{"compound": "SrPbZrTiO6", "space_group": "P4mm", "system": "+3% uniaxial strain along [001]", "method": "DFT-PBEsol", "average volume per atom [Å³ per atom]": 13.4}
{"compound": "TiPtSi2", "space_group": "P4/mmm, no. 123", "system": "at the lattice parameters of TiNiSi2", "method": "MACE-MPA-0 (machine-learned potential)", "c44 [GPa]": 91.14, "Poisson's ratio (Hill)": 0.406, "isotropic aggregate VP [km s⁻¹]": 6.953, "aggregate shear-wave velocity VS [km s⁻¹]": 2.762, "θD^el [K]": 401.1}
{"compound": "Ga2BAl3N6", "space_group": "P31m, no. 157", "system": "under biaxial strain of +1% in the (0001) plane", "method": "HSE06@PBE", "calculated VBM–CBM gap [eV]": 4.58}
{"compound": "BaLuO2I", "space_group": "Cmcm, no. 63", "method": "SevenNet-0 (machine-learned potential)", "remark": "without LO-TO splitting", "highest phonon wavenumber at q = 0 (without LO–TO splitting) [cm-1]": 574}
{"compound": "CoCu", "space_group": "P-6m2, no. 187", "system": "uniaxially strained by -0.8% along [11-20]", "method": "DFT-PBE", "magnetic moment [μB per atom]": 0.79}
{"compound": "Ni6GaSn", "space_group": "P-6m2, no. 187", "system": "under biaxial strain of +1.2% in the (0001) plane", "method": "DFT-PBE", "a-axis lattice constant [angstrom]": 5.276, "lattice parameter c [angstrom]": 4.132, "volumetric mass density [g/cm^3]": 9.010, "mean NN distance [angstrom]": 2.540, "min. Ni–1NN distance [angstrom]": 2.504, "maximum first-shell Ni–neighbour separation r_max [angstrom]": 2.773}
{"compound": "GaTiTaO6", "space_group": "P42nm, no. 102", "method": "PBEsol+U", "effective mass of electrons [m_0]": 0.92}
{"compound": "Al2NP", "space_group": "P-6m2", "method": "DFT-r2SCAN", "calculated minimum direct band gap [eV]": 1.207}
{"compound": "VPd3", "space_group": "I4/mmm, no. 139", "system": "at the lattice parameters of MnPd3", "method": "DFT-PBE", "near-Fermi-level density of states (DOS, window half-width ≈ 0.2 eV) [states/eV per atom]": 1.048, "spin polarization near the Fermi level [%]": 68.59, "maximum atom-resolved spin moment [μ_B]": 1.110}
{"compound": "Ni2Ge", "space_group": "P63/mmc", "system": "+3% uniaxial strain along [0001]", "method": "DFT-PBEsol", "near-Fermi-level density of states (DOS, window half-width ≈ 0.2 eV) [states/eV per atom]": 0.620, "strain energy Es [meV per atom]": 7.575, "axial stress under uniaxial loading (tensile positive) [GPa]": 6.912}
{"compound": "Li2TaNbO6", "space_group": "R-3", "method": "DFT-PBEsol", "softest optical mode frequency at q = 0 (negative if unstable) [cm-1]": -93.04}
{"compound": "ordered Hf0.5Zr0.5", "space_group": "P-6m2, no. 187", "method": "DFT-PBEsol", "near-Fermi-level density of states (DOS, window half-width ≈ 0.2 eV) [states/eV per atom]": 0.927, "mean magnitude of the group velocity on the Fermi surface [10⁵ m/s]": 3.255}